First-principles data

1. (0001) face of beta-Si₃N₄ bearing 6.0 fluorine atoms and 6.0 NH groups per square nanometer, etch step (*N)SiF3 + HF(g) → *NH + SiF4(g) (HF breaking the last Si-N back bond; once the site has reacted with 2 HF), 1.50 nm² cell: r2SCAN+rVV10 (remark: not checked against measurements) E_ads = E(surface + reactant) − E(surface) − E(reactant) -0.37 eV, relative energy of the separated products (separated reactants = 0) -0.77 eV, reaction energy from separated reactants to adsorbed products -1.05 eV, E_des of the gaseous product 0.28 eV
2. H-terminated Ge(110) with one H per top-layer Ge atom, etch step Br2(g) → Br (held as an anion, near the surface but with no covalent bond to it) + Br (on the site's own Ge and its neighbour Ge), with the surface's Ge-Ge (the named bond) parted (the first reaction of Br2 near the Ge-Ge chain bond of (*Ge)(*GeH)2GeBr), 1.36 nm² cell: HSE06-D3(BJ)//r2SCAN+rVV10 with a ωB97M-V cluster correction (remark: not checked against measurements) E_ads of the reactant prior to reaction (more negative = stronger binding) -0.30 eV, energy of the product relative to the separated reactants 0.59 eV
3. AlF₃ in amorphous form, ligand transfer F* + Zn(C2H5)2 → C2H5* + ZnF(C2H5), which hands C2H5 to a top Al atom (originally bonded to 5 F), 1.39 nm² cell: HSE06-D3(BJ)//r2SCAN+rVV10 (remark: not checked against measurements; one site of one small amorphous model) E_ads of the reactant prior to reaction (more negative = stronger binding) -0.97 eV, ΔE_r from isolated reactants to desorbed products 0.64 eV, reaction energy from the separated reactants to the adsorbed products, before desorption 0.01 eV, E_des(product) 0.63 eV
4. α-cristobalite SiO₂(101) with a single-silanol density of 4.9 nm⁻², reaction O-Sn(iPr)(NMe2)2* + NH3 → O-Sn(iPr)(NH2)(NMe2)* + HNMe2 (co-reactant's ligand exchange; following O-H* + Sn(iPr)(NMe2)3 → O-Sn(iPr)(NMe2)2* + HNMe2; the grafted Sn is bonded to one O of the surface), 1.63 nm² cell: HSE06-D3(BJ)//r2SCAN+rVV10 with a ωB97M-V cluster correction (remark: not checked against measurements) E(pre-reaction complex) − E(surface) − E(gas-phase reactant) -0.67 eV, ΔE from infinitely separated reactants to infinitely separated products 0.18 eV, reaction energy from isolated reactants to adsorbed products (before desorption) -0.32 eV, ΔE_des (gaseous product) 0.50 eV
5. clean AlN(11-20) slab, reaction AsH3(g) → AsH2* + H* (dissociative adsorption; AsH2 goes to the Al atom and H to the N atom) at two bonded surface atoms (bare Al and bare N), 1.07 nm² cell: r2SCAN+rVV10 (remark: not checked against measurements) E(pre-reaction complex) − E(surface) − E(gas-phase reactant) -0.90 eV, E(product) − E(separated reactants) -1.50 eV
6. (01-12) GaF₃ at the fivefold site, ligand transfer F* + Ga(NMe2)3 → NMe2* + GaF(NMe2)2, which hands NMe2 to a top Ga atom (originally bonded to 5 F), 2.01 nm² cell: RPBE//r2SCAN+rVV10 (remark: not checked against measurements) E_ads of the reactant prior to reaction (more negative = stronger binding) -0.32 eV, reaction energy from the separated reactants to the adsorbed products, before desorption -0.13 eV
7. Si(100)-p(2×2), bare, with buckled dimers, reaction AlEt3 → AlEt2* + Et* (dissociative adsorption), 1.18 nm² cell: r2SCAN+rVV10 (remark: not checked against measurements) E(pre-reaction complex) − E(surface) − E(gas-phase reactant) -1.46 eV, E(product) − E(separated reactants) -3.01 eV, energy of reaction from the separated reactants to the product, minimized over the sites tried -3.32 eV
8. LiF (100), ligand transfer F* + NbCl5 → Cl* + NbFCl4, which hands Cl to a top Li atom (originally bonded to 5 F), 1.18 nm² cell: ωB97M-V//r2SCAN+rVV10 (remark: not checked against measurements) E_ads of the reactant prior to reaction (more negative = stronger binding) -1.25 eV, ΔE_r from isolated reactants to desorbed products -0.03 eV, reaction energy from the separated reactants to the adsorbed products, before desorption -1.06 eV, E_des(product) 1.03 eV